formula, space group, functional, RPA-calculated relative energy E_rel of the C1_b (half-Heusler) structure [meV atom⁻¹], absolute RPA energy difference from the half-Heusler structure [meV atom⁻¹]
hexagonal Bi1 Rb1 Zn1, P63/mmc, the RPA on a second structure type (on r2SCAN's orbitals), 288, 288